Computed values

crystal	symmetry	system	method	elastic constant C33 [GPa]	elastic constant C44 [GPa]	Poisson's ratio (Hill average)	longitudinal speed of sound in a polycrystal [km/s]	transverse speed of sound in a polycrystal [km/s]	elastic Debye temperature [K]
CuTi2Sb3	P-4m2	-	DFT-HSE06	181.3	47.42	0.271	4.915	2.754	338.7
HfTiAsB	P63mc	same cell size and shape as HfTiAsP	DFT-r2SCAN	203.2	90.23	0.200	4.997	3.060	387.4